First-principles data

Calculations on a surface Hf atom (bonded to 6 O; 0.9 Å below the adsorbate-free surface's top heavy atom) beside reacted HCl (split into Cl (on Hf) and H (on O)) on bare m-HfO$_2$(001) surface (adsorbate coverage of 0.95 per nm²) with HSE06 ΔSCF on r²SCAN+rVV10 geometries (remark: its lab check passed, but had no case like this; the surface is metastable, as it has a lower form; its calibration, in a metal, may not carry over; other products may be lower; less sure for a transition metal in a compound) yield a Hf 4f7/2 core-level binding energy (CLBE, from the surface's pre-adsorption vacuum level, aligned to one measured peak) of 22.15 eV.